Calculated properties

GGA-PBE predicts that Ba3CaZn2N4 [Amm2] has a mean nearest-neighbour (NN) distance of barium for a coordination number of 5 of 2.845 Å. GGA-PBE gives BaPbBiSbS6 [Cm] a mean nearest-neighbour (NN) distance of barium for a coordination number of 5 of 3.215 Å and a mean nearest-neighbour (NN) distance of lead for a coordination number of 5 of 2.974 Å.